r²SCAN+U gives orthorhombic LiAg3W2O8 (lithium silver tungsten oxide) in No. 58 a K_0 of 77 GPa. r2SCAN meta-GGA gives the (010) surface of Rb15Sc7Ir8O30 in C2/m a surface formation energy of 0.96 J m⁻². r2SCAN meta-GGA gives tetragonal Ta5C4N in No. 87 a volume per atom of 11.0 A^3/atom. r2SCAN meta-GGA predicts that trigonal Ca6Sc2O9 (calcium scandium oxide) in No. 164 has a G of 68 GPa and a Young's modulus E of 175 GPa.